First-principles data

r2SCAN meta-GGA gives the vacancy–C complex (Va_O–C_O) in monoclinic HfO2 (P21/c) (charge 0, on the O site with 3 Hf at 2.04 to 2.14 Å and the O site with 4 Hf at 2.14 to 2.25 Å) a mean Bader charge per atom for 2 Hf atoms lying 1.9 Å from the defect center of 2.45 e, a Bader charge of one Hf atom 2.7 Å from the defect center of 2.56 e, a mean Bader charge per atom for 2 O atoms lying 2.7 Å from the defect center of -1.33 e, a mean Bader charge per atom for 3 O atoms lying 2.9 Å from the defect center of -1.33 e, a mean Bader charge per atom for 2 O atoms lying 3.0 Å from the defect center of -1.33 e and a Bader charge of one Hf atom 3.1 Å from the defect center of 2.56 e.